{"formula": "S vacancy near the interface of a-HfO2 on ML WS2", "case": "1.5 Å from interface 1, on the WS2 monolayer side", "xc": "HISS", "remark": "one site in one model; the same calculation in HSE06 missed its lab check", "transition level above valence band of monolayer WS2 (0/-1) [eV]": 1.48}